| Formula | Space group | Method | Formation enthalpy [eV per atom] |
|---|---|---|---|
| trigonal Zr₂TiN₃ | P3̄m1, No. 164 | DFT (r2SCAN) | -1.9 |
| tetragonal Al₂GaInN₄ | I4̄, No. 82 | PET-MAD-S 1.6 (machine-learned potential) | -1.0 |